DFT (PBEsol) run on single Cu adatom on the Ru(0001) surface whose outermost layer is one-quarter Ga (remark: the added element's arrangement is assumed) finished: shortest adatom–Ga bond length at the saddle point of the hop with the lowest activation energy = 2.37 Å, height h at the TS of the most favorable hop, above the top atom of the clean surface = 1.69 Å, Bader charge at the transition state of the lowest-barrier hop = 0.02 e, adatom local spin magnetic moment, magnitude, by Hirshfeld analysis at the saddle of the minimum-barrier hop = 0.00 Bohr magnetons